At the HSEsol+SOC level, Ba3SrCaO5 in Cm (remark: doubtful: the cell and its end members may not have kept one structure) shows a Sr4CaO5–Ba4CaO5 mixing energy (I4/m endmembers as reference) of 15.24 meV per atom.